Within hybrid DFT (HSE06), orthorhombic V3AsN (space group Cmcm, no. 63) is found to have a mean density of states in a window of roughly ±0.2 eV centred on EF of 0.473 states/eV per atom.